Calculated properties

Ba3Ni gate electrode on amorphous ZrO2 by DFT-r2SCAN (remark: a learned potential made the glass; this method failed a lab check: effective work function on HfO₂) => effective gate work function φ_m,eff 3.523 eV
crystalline HfZr gate electrode on amorphous Al2O3, with 4.5 interfacial O atoms per nm² by DFT-r2SCAN (remark: a learned potential made the glass; this method failed its lab check) => effective gate work function φ_m,eff 3.411 eV
crystalline Ta3V on amorphous HfO2 with 4.5 O/nm² between them by DFT-r2SCAN (remark: a learned potential made the glass; this method failed its lab check) => effective gate work function φ_m,eff 3.939 eV
crystalline OsZn on amorphous Al2O3 by DFT-r2SCAN (remark: a learned potential made the glass; this method failed its lab check) => effective gate work function φ_m,eff 4.652 eV